Calculated properties

At the r2SCAN meta-GGA level, an O atom (bonded to 1 Ga and 2 Zn; 3.93 Å from the defect) at interstitial H (charge +1; as a hydroxyl; nearest metals Zn at 2.3 Å, Zn at 2.3 Å, Zn at 2.5 Å, In at 2.6 Å and Ga at 2.9 Å) in amorphous InGaZnO4 (a-InGaZnO4) (remark: such values missed their lab check; a learned potential made the glass; the sign means little, as η is near 1) shows a nuclear quadrupole coupling constant C_Q of ¹⁷O of 3.03 MHz and a η (EFG) of 0.95.
At the r2SCAN meta-GGA level, an O atom (bonded to 3 In and 1 Ga; 2.57 Å from the defect) at an O vacancy (charge +2; the missing O was bonded to 2 In and 2 Ga; nearest metals Ga at 2.0 Å, In at 2.4 Å, In at 3.0 Å, Ga at 3.1 Å and In at 3.3 Å) in amorphous indium gallium oxide with an atomic In:Ga ratio of 1:5 (remark: such values missed their lab check; a learned potential made the glass; includes a lasting rearrangement of the glass; the sign means little, as η is near 1) shows a nuclear quadrupole coupling constant C_Q of ¹⁷O of -3.42 MHz and a η (EFG) of 0.99.
At the r2SCAN meta-GGA level, an O atom (bonded to 2 Ga and 1 Zn at 1.85 to 1.98 Å) (the lower in coupling of 2 such) in a-InGaZnO (In:Ga:Zn = 1:3:2) (pristine, quenched model 1) (remark: such values missed their lab check; a learned potential made the glass) shows a nuclear quadrupole coupling constant C_Q of ¹⁷O of 4.25 MHz and a η (EFG) of 0.38.
At the r2SCAN meta-GGA level, an O atom (bonded to 4 In; to 3 In without the defect; 2.41 Å from the defect) at interstitial H (charge -1; as H on metal; nearest metals In at 1.9 Å, In at 2.2 Å, In at 2.6 Å, In at 3.2 Å and In at 3.3 Å) in a-InGaZnO (In:Ga:Zn = 10:1:1) (remark: such values missed their lab check; a learned potential made the glass; usually not the lowest form at this charge) shows a nuclear quadrupole coupling constant C_Q of ¹⁷O of 2.29 MHz and a η (EFG) of 0.29.
At the r²SCAN with semicore states level, an O atom (bonded to 1 In, 1 Ga and 2 Zn at 1.85 to 2.63 Å) in a-InGaZnO (In:Ga:Zn = 2:2:1) (pristine, quenched model 4) (remark: such values missed their lab check; a learned potential made the glass) shows a nuclear quadrupole coupling constant C_Q of ¹⁷O of -3.58 MHz.
According to LAK on r²SCAN geometries, an O atom (bonded to 1 In, 1 Ga and 1 Zn at 1.79 to 2.05 Å) in a-InGaZnO (In:Ga:Zn = 2:1:1) (pristine, quenched model 2) (remark: such values missed their lab check; a learned potential made the glass) has a nuclear quadrupole coupling constant C_Q of ¹⁷O of 4.93 MHz.
According to LAK on r²SCAN geometries, an O atom (bonded to 2 In and 2 Zn at 2.03 to 2.26 Å) in a-InGaZnO (In:Ga:Zn = 4:2:3) (pristine, quenched model 4) (remark: such values missed their lab check; a learned potential made the glass) has a nuclear quadrupole coupling constant C_Q of ¹⁷O of 2.23 MHz.
According to r2SCAN meta-GGA, an O atom (bonded to 4 In; 3.04 Å from the defect) at an O vacancy (charge +2; the missing O was bonded to 3 In and 2 Zn; nearest metals In at 2.0 Å, In at 2.4 Å, Zn at 2.5 Å, Zn at 2.7 Å and In at 2.7 Å) in amorphous indium zinc oxide with an atomic In:Zn ratio of 1:1 (remark: such values missed their lab check; a learned potential made the glass) has a nuclear quadrupole coupling constant C_Q of ¹⁷O of 1.75 MHz and a η (EFG) of 0.85.
At the LAK on r²SCAN geometries level, an O atom (neighbours Ga at 1.98 Å (which has 4 O), Zn at 2.05 Å (4 O), In at 2.16 Å (5 O), In at 2.18 Å (5 O); 2.38 Å from the defect) at an O vacancy holding one H (charge +1; as H on metal; the missing O was bonded to 1 In, 1 Ga and 2 Zn; nearest metals Ga at 1.8 Å, Zn at 2.0 Å, In at 2.1 Å, Zn at 2.7 Å and Zn at 3.0 Å) in a-InGaZnO (In:Ga:Zn = 5:1:6) (remark: such values missed their lab check; a learned potential made the glass) shows a nuclear quadrupole coupling constant C_Q of ¹⁷O of -1.59 MHz and a η (EFG) of 0.67.
At the HSE06 on r²SCAN geometries level, an O atom (bonded to 1 In and 2 Zn; 3.49 Å from the defect) at an O vacancy (charge 0; the missing O was bonded to 4 In; nearest metals In at 1.9 Å, In at 2.0 Å, In at 2.6 Å, In at 2.6 Å and In at 3.6 Å) in a-InGaZnO (In:Ga:Zn = 3:1:1) (remark: such values missed their lab check; a learned potential made the glass) shows a nuclear quadrupole coupling constant C_Q of ¹⁷O of 2.62 MHz.
According to LAK on r²SCAN geometries, an O atom (bonded to 2 In and 2 Zn at 2.06 to 2.37 Å) in a-InGaZnO (In:Ga:Zn = 2:1:3) (pristine, quenched model 2) (remark: such values missed their lab check; a learned potential made the glass) has a nuclear quadrupole coupling constant C_Q of ¹⁷O of 2.41 MHz.
According to r²SCAN with semicore states, an O atom (bonded to 4 Zn at 1.96 to 2.06 Å) in amorphous indium zinc oxide with an atomic In:Zn ratio of 1:5 (pristine, quenched model 2) (remark: such values missed their lab check; a learned potential made the glass) has a nuclear quadrupole coupling constant C_Q of ¹⁷O of 2.88 MHz.
According to LAK on r²SCAN geometries, an O atom (bonded to 1 In and 3 Zn; 3.07 Å from the defect) at an O vacancy holding one H (charge +1; as H on metal; the missing O was bonded to 1 In and 3 Zn; nearest metals Zn at 1.8 Å, In at 2.1 Å, Zn at 2.3 Å, Zn at 2.5 Å and Zn at 3.6 Å) in amorphous In-Ga-Zn oxide (In:Ga:Zn = 1:1:2) (remark: such values missed their lab check; a learned potential made the glass) has a nuclear quadrupole coupling constant C_Q of ¹⁷O of 1.69 MHz.
At the r²SCAN with semicore states level, an O atom (bonded to 4 In at 2.14 to 2.33 Å) in amorphous In2O3 (a-In2O3) (pristine, quenched model 4) (remark: such values missed their lab check; a learned potential made the glass) shows a nuclear quadrupole coupling constant C_Q of ¹⁷O of 2.63 MHz.
At the r2SCAN meta-GGA level, an O atom (bonded to 3 Ga; 2.83 Å from the defect) at an O vacancy (charge 0; the missing O was bonded to 3 Ga; nearest metals Ga at 1.6 Å, Ga at 1.6 Å, Ga at 2.3 Å, Ga at 3.3 Å and Ga at 3.7 Å) in amorphous gallium zinc oxide with an atomic Ga:Zn ratio of 5:1 (remark: such values missed their lab check; a learned potential made the glass) shows a nuclear quadrupole coupling constant C_Q of ¹⁷O of 5.53 MHz and a η (EFG) of 0.33.
At the LAK on r²SCAN geometries level, an O atom (bonded to 1 In, 1 Ga and 2 Zn at 1.92 to 2.22 Å) in amorphous In-Ga-Zn oxide (In:Ga:Zn = 1:3:6) (defect-free, quenched sample 4) (remark: such values missed their lab check; a learned potential made the glass) shows a nuclear quadrupole coupling constant C_Q of ¹⁷O of -2.29 MHz.
At the r2SCAN meta-GGA level, an O atom (bonded to 2 In and 1 Zn at 1.97 to 2.15 Å) in a-InGaZnO (In:Ga:Zn = 1:4:1) (pristine, quenched model 1) (remark: such values missed their lab check; a learned potential made the glass; the sign means little, as η is near 1) shows a nuclear quadrupole coupling constant C_Q of ¹⁷O of -3.91 MHz and a η (EFG) of 1.
At the r2SCAN meta-GGA level, an O atom (bonded to 3 Zn; 3.35 Å from the defect) at an O vacancy (charge +2; the missing O was bonded to 2 Ga and 2 Zn; nearest metals Ga at 1.8 Å, Ga at 2.4 Å, Zn at 2.5 Å, Zn at 2.8 Å and Zn at 2.8 Å) in amorphous gallium zinc oxide with an atomic Ga:Zn ratio of 1:1 (remark: such values missed their lab check; a learned potential made the glass; includes a lasting rearrangement of the glass) shows a nuclear quadrupole coupling constant C_Q of ¹⁷O of 3.68 MHz and a η (EFG) of 0.83.
At the HSE06 on r²SCAN geometries level, an O atom (neighbours Zn at 1.91 Å (which has 4 O), Zn at 1.99 Å (3 O), In at 2.10 Å (6 O), Zn at 2.13 Å (5 O); 2.97 Å from the defect) at interstitial H (charge -1; as H on metal; nearest metals Zn at 1.6 Å, Zn at 1.7 Å, Ga at 2.8 Å, Zn at 3.3 Å and Ga at 3.3 Å) in amorphous In-Ga-Zn oxide (In:Ga:Zn = 2:1:2) (remark: such values missed their lab check; a learned potential made the glass; usually not the lowest form at this charge) shows a nuclear quadrupole coupling constant C_Q of ¹⁷O of -2.59 MHz and a η (EFG) of 0.57.
At the HSE06 on r²SCAN geometries level, an O atom (bonded to 2 In and 1 Zn; 3.18 Å from the defect) at interstitial H (charge -1; as H on metal; nearest metals Zn at 1.7 Å, Zn at 1.7 Å, In at 3.0 Å, In at 3.2 Å and Ga at 3.3 Å) in a-InGaZnO (In:Ga:Zn = 3:1:2) (remark: such values missed their lab check; a learned potential made the glass; the structure isn't a minimum in HSE06; usually not the lowest form at this charge; includes a lasting rearrangement of the glass) shows a nuclear quadrupole coupling constant C_Q of ¹⁷O of 4.29 MHz.
At the r²SCAN with semicore states level, an O atom (bonded to 1 Ga and 2 Zn at 1.86 to 1.94 Å) in amorphous In-Ga-Zn oxide (In:Ga:Zn = 5:1:3) (defect-free, quenched sample 2) (remark: such values missed their lab check; a learned potential made the glass) shows a nuclear quadrupole coupling constant C_Q of ¹⁷O of 5.12 MHz.
At the r²SCAN with semicore states level, an O atom (bonded to 3 Ga at 1.84 to 2.10 Å) in amorphous Ga2O3 (a-Ga2O3) (pristine, quenched model 2) (remark: such values missed their lab check; a learned potential made the glass) shows a nuclear quadrupole coupling constant C_Q of ¹⁷O of 3.80 MHz.